Computed values

According to HSE06 at r2SCAN's lattice, the (C_i–H_i) defect complex in Si-I (charge +1, Cs symmetry) has a defect bond length d_C-H from a single-k-point calculation in the 64-site supercell of 1.098 Å.
At the transition-state theory on optB88-vdW//r2SCAN+rVV10 level, isopropoxodimethylaluminium adsorbed on a full inhibitor layer of bis(dimethylamino)dimethylsilane (bound by SiMe2(NMe2)2 + H* → SiC4H12N* + C2H7N; 2.1 per nm²), less one molecule per cell, on amorphous SiO2 with 4.1 OH per nm² (1.45 nm² cell, gas at 10 Pa) (remark: not checked against measurements; one patch of a glass that a learned potential made; the reference layer relaxed to a lower form; the slab has a lower form; with estimated vibrations) shows a log₁₀ of the equilibrium fractional surface coverage of the undissociated molecule at 250 °C, reactions excluded of -0.1.
At the optB88-vdW//rev-vdW-DF2 level, atomic Sc adsorbed on Al/Sc-terminated Al3Sc(111) precovered with 12.1 N per nm² (1.16 nm² cell) (remark: the same calculation in rev-vdW-DF2 missed its lab check on clean surfaces; the surface itself rearranges; the layer rearranges into a higher form than its reference, and a lower one may exist; the layer has a lower arrangement that the search missed; may include a further rebuilding of the surface) shows a formation energy with respect to Sc(s) of -2.03 eV and an adsorption energy penalty vs. the clean surface (positive = weaker binding) of -2.47 eV.
According to DFT-r2SCAN, an O vacancy filled by one H in amorphous InGaZnO4 (charge +1, with H bonded to Zn at 1.76 Å, In at 1.89 Å, and 2.76 Å from the nearest O) (remark: a learned potential made the glass; this method's wavenumbers just missed their lab check) has a highest harmonic vibrational frequency of H of 1414 cm-1 and a net Bader charge of H of -0.47 e.